r2SCAN+rVV10 gives the reaction MoOCl4 → MoOCl3* + Cl* on hydroxylated monoclinic HfO2(-111) slab with a terminal OH density of 2.3 nm⁻² and a bridging OH density of 2.3 nm⁻² (1.31 nm² of surface per supercell) (remark: not checked against measurements; other bonds change too) a reaction energy before product desorption, relative to the separated reactants of -2.80 eV.